Computed values

| Crystal | Space group | Case | Functional | Remark | Result | experiment |
|---|---|---|---|---|---|---|
| Sc2MnSiN4 | P-6m2 | - | PW91 | - | electronic density of states near the Fermi level (within about 0.2 eV) 0.253 states/eV per atom; degree of spin polarisation around EF -43.32 %; maximum local spin moment 3.667 μB | - |
| Sc2ZnPb | P4/mmm | - | LDA | - | electronic density of states near the Fermi level (within about 0.2 eV) 0.657 states/eV per atom; average vF 3.089 10⁵ m/s | - |
| trigonal W2NbCN2 | #156 | - | GGA-PBE | - | electronic density of states near the Fermi level (within about 0.2 eV) 0.337 states/eV per atom; direction-averaged Drude plasma frequency 4.233 eV; Drude ħω_p (ab-plane component) 4.500 eV; intraband plasma energy for polarisation parallel to the c axis 3.641 eV; ρ0λ averaged over transport directions 13.17 10⁻¹⁶ Ω m²; basal-plane ρλ 12.07 10⁻¹⁶ Ω m² | - |
| CuAu-I-type MnPd | - | - | GGA-PBEsol | not the ground state; doubtful | electronic density of states near the Fermi level (within about 0.2 eV) 0.444 states/eV per atom | - |
| monoclinic HfTaSe4 | #10 | (100) plane strained biaxially by -2.4% | GGA-PBE | - | electronic density of states near the Fermi level (within about 0.2 eV) 0.356 states/eV per atom | - |
| SiC | P-6m2 | - | PBE+D4 | - | electronic density of states near the Fermi level (within about 0.2 eV) 0.278 states/eV per atom; average vF 10.92 10⁵ m/s; total-energy difference E − E_Cm 438.9 meV per atom | - |
| monoclinic ordered Ti0.5Zr0.5Te2 | #10 | - | LDA | doubtful | electronic density of states near the Fermi level (within about 0.2 eV) 0.372 states/eV per atom | - |
| Ta2NbRu3 | P4/mmm | - | GGA-PBEsol | - | electronic density of states near the Fermi level (within about 0.2 eV) 0.756 states/eV per atom | - |
| tetragonal ordered W0.875Mo0.125 | #115 | +1.6% strain applied along the [001] axis | r²SCAN | - | electronic density of states near the Fermi level (within about 0.2 eV) 0.297 states/eV per atom | - |
| C49 zirconium disilicide | - | - | GGA-PBE | - | electronic density of states near the Fermi level (within about 0.2 eV) 0.238 states/eV per atom; polycrystalline shear modulus in the Voigt-Reuss-Hill approximation 94.71 GPa; aggregate Young's modulus Y (VRH) 227.1 GPa; isotropic Poisson ratio (VRH) 0.199; longitudinal wave velocity of the polycrystalline aggregate 7.203 km/s; polycrystalline transverse sound velocity 4.416 km/s | Young's modulus = 259.97 GPa, Poisson's ratio = 0.22 |
| rhombohedral HfNb2TiSi4 | #160 | - | LDA | - | electronic density of states near the Fermi level (within about 0.2 eV) 0.643 states/eV per atom | - |
| hcp tantalum | #194 | - | LDA | - | electronic density of states near the Fermi level (within about 0.2 eV) 1.192 states/eV per atom; average vF 5.446 10⁵ m/s | - |
| tetragonal Pb4Sb2O | #139 | - | LDA | doubtful | electronic density of states near the Fermi level (within about 0.2 eV) 0.121 states/eV per atom | - |
| orthorhombic HfTa2NbN4 | #65 | P = 3 GPa | WC | - | electronic density of states near the Fermi level (within about 0.2 eV) 0.382 states/eV per atom | - |
| cubic InAu2Sn | #216 | with the lattice vectors of AgAu2Sn | r²SCAN | - | electronic density of states near the Fermi level (within about 0.2 eV) 0.443 states/eV per atom; average vF 11.77 10⁵ m/s | - |
| orthorhombic CSi7 | #38 | - | GGA-PBEsol | - | electronic density of states near the Fermi level (within about 0.2 eV) 0.110 states/eV per atom | - |
| KC | F-43m | - | LDA | - | electronic density of states near the Fermi level (within about 0.2 eV) 3.257 states/eV per atom; average vF 0.957 10⁵ m/s; total-energy difference E − E_I41/acd 2865 meV per atom | - |
| Sr2RuSnO6 | I4/m | at 5 GPa | GGA-PBEsol | - | electronic density of states near the Fermi level (within about 0.2 eV) 0.495 states/eV per atom; degree of spin polarisation around EF -99.49 %; maximum local spin moment 1.040 μB | - |
| body-centered cubic nickel | - | - | GGA-PBE | doubtful | electronic density of states near the Fermi level (within about 0.2 eV) 1.661 states/eV per atom | - |
| C15 CaPt2 | Fd-3m | - | WC | - | electronic density of states near the Fermi level (within about 0.2 eV) 0.716 states/eV per atom | - |
| Ca2TiTaO6 | I4/m | - | GGA-PBE | - | electronic density of states near the Fermi level (within about 0.2 eV) 0.262 states/eV per atom | - |
| Zr2HfCN2 | P3m1 | - | WC | - | electronic density of states near the Fermi level (within about 0.2 eV) 0.285 states/eV per atom | - |
| orthorhombic MnFePtPd5 | #47 | - | GGA-PBE | - | electronic density of states near the Fermi level (within about 0.2 eV) 0.721 states/eV per atom; degree of spin polarisation around EF -10.04 %; maximum local spin moment 3.768 μB | - |
| CrFeCoZn | F-43m | - | r²SCAN | - | electronic density of states near the Fermi level (within about 0.2 eV) 0.688 states/eV per atom; average vF 1.931 10⁵ m/s; degree of spin polarisation around EF 18.12 %; maximum local spin moment 2.896 μB | - |
| monoclinic VSnAs2Cl2 | #10 | P = 0.5 GPa | GGA-PBEsol | - | electronic density of states near the Fermi level (within about 0.2 eV) 0.543 states/eV per atom; degree of spin polarisation around EF 37.73 %; maximum local spin moment 1.211 μB | - |
| CuNiBr4 | - | free-standing 2D crystal | vdW-DF-cx | - | electronic density of states near the Fermi level (within about 0.2 eV) 0.808 states/eV per atom; degree of spin polarisation around EF -32.20 %; maximum local spin moment 1.329 μB | - |
| LiAs | P4/mmm | - | r²SCAN | - | electronic density of states near the Fermi level (within about 0.2 eV) 0.235 states/eV per atom; average vF 13.93 10⁵ m/s | - |
| CsCl-type CoFe | - | - | GGA-PBE | - | electronic density of states near the Fermi level (within about 0.2 eV) 0.580 states/eV per atom; average vF 4.524 10⁵ m/s; degree of spin polarisation around EF -48.16 %; maximum local spin moment 2.715 μB | ordered moment = 2.8 μB (for Fe, ordered alloy, approximate, neutron diffraction and magnetization) |
| hexagonal InBeAs | #194 | - | GGA-PBEsol | - | electronic density of states near the Fermi level (within about 0.2 eV) 0.226 states/eV per atom | - |
| orthorhombic ZrNbIr2 | #38 | - | r²SCAN | - | electronic density of states near the Fermi level (within about 0.2 eV) 0.575 states/eV per atom; average vF 4.155 10⁵ m/s | - |
| TiWC | P3m1 | +1% biaxial strain in the (10-10) plane | TPSS | - | electronic density of states near the Fermi level (within about 0.2 eV) 0.292 states/eV per atom; average vF 2.245 10⁵ m/s | - |
| monoclinic HfTiGeSi3 | #5 | +1% strain applied along the [100] axis | GGA-PBE | - | electronic density of states near the Fermi level (within about 0.2 eV) 0.342 states/eV per atom | - |